First-principles data

WInSr2O6 [P21/c] by r2SCAN+U -> mean phonon frequency (Sr) 133 cm-1, mean phonon frequency (In) 186 cm-1, mean phonon frequency (W) 189 cm-1, mean phonon frequency (O) 398 cm-1
Ba3Nb2O18P4 [P-1], p-type carriers by HSE06 + spin-orbit coupling -> Seebeck coefficient at 900 K (doping 1e+18 per cm³) 751 μV/K, Seebeck coefficient at 900 K (doping 1e+19 per cm³) 552 μV/K, Seebeck coefficient at 900 K (doping 1e+20 per cm³) 354 μV/K, Seebeck coefficient at 900 K (doping 1e+21 per cm³) 159 μV/K